{"compound": "Ga5Mg", "space_group": "R32", "system": "neutral gallium monovacancy (next to 10 Ga and 2 Mg), 24-atom cell, Ga-rich", "method": "WC", "remark": "doubtful: it includes the strain energy of another functional's geometry", "formation energy [eV]": 0.44}
{"compound": "Ca2LuSbO6", "space_group": "R-3", "system": "(11-20) surface, 8.6 Å film", "method": "optPBE-vdW", "calculated smallest direct gap [eV]": 2.298}
{"compound": "AgAlAu4Mg2", "space_group": "R-3m", "system": "(11-20) surface, 9.1 Å film", "method": "HSE06", "remark": "doubtful: it includes the strain energy of another functional's geometry", "surface energy [J/m²]": 0.88}
{"compound": "Al2B4N5As", "space_group": "R3", "system": "Ge substituting for Al (site 2 of 2), 1 in 8", "method": "HSE06", "remark": "doubtful: it includes the strain energy of another functional's geometry", "substitution energy [eV]": 5.34}
{"compound": "Zr2BN", "space_group": "Cmcm", "method": "HSE06", "calculated band gap [eV]": 0.00}
{"compound": "IrTi", "space_group": "Cmcm", "system": "(010) surface, 12.2 Å film", "method": "r²SCAN-L", "remark": "doubtful: it includes the strain energy of another functional's geometry", "surface energy [J/m²]": 2.31}
{"compound": "AlGa5Mn6", "space_group": "Cmmm", "system": "(010) surface, 11.4 Å film", "method": "r²SCAN", "mean distance to the nearest neighbour [Å]": 2.655, "distance between the film's outermost nuclei [Å]": 9.754, "shortest distance between two atoms [Å]": 2.634}
{"compound": "CuInY", "space_group": "P31m", "system": "iron on the copper site (next to 3 In and 6 Y), 1 in 9", "method": "r²SCAN", "substitution energy [eV]": 1.13}
{"compound": "CuPd3Se6", "space_group": "R3", "system": "sulfur on the selenium site (site 1 of 2), 1 in 24", "method": "r²SCAN+rVV10", "density of states within about 0.4 eV of the Fermi level [states/eV per atom]": 0.419}
{"compound": "O3OsPb", "space_group": "I41/amd", "system": "neutral lead monovacancy, 40-atom cell, from the pure elements", "method": "GGA-PBEsol", "formation energy [eV]": 0.76}
{"compound": "MgFeF4", "space_group": "C2/c", "method": "HSE06", "largest spin moment on one atom [μB]": 3.603}
{"compound": "Ga4NP2Sb", "space_group": "P3m1", "method": "r²SCAN", "lattice constant a [Å]": 3.805, "lattice constant c [Å]": 12.67, "density [g/cm³]": 4.982, "mean distance to the nearest neighbour [Å]": 2.246, "shortest distance between two atoms [Å]": 1.948}
{"compound": "Ag2GeIn2O6", "space_group": "C2/m", "method": "GGA-PBEsol", "volume [Å³ per atom]": 14.6}
{"compound": "Zr2N2AtI", "space_group": "C2/c", "method": "r²SCAN+rVV10", "remark": "doubtful: it includes the strain energy of another functional's geometry", "formation energy [eV per atom]": -1.76}
{"compound": "MgNi2Ta", "space_group": "P4/mmm", "method": "LDA", "density of states within about 0.4 eV of the Fermi level [states/eV per atom]": 0.713}
{"compound": "Hf2In3Ti4", "space_group": "C2/m", "method": "vdW-DF-cx", "density of states within about 0.2 eV of the Fermi level [states/eV per atom]": 0.923}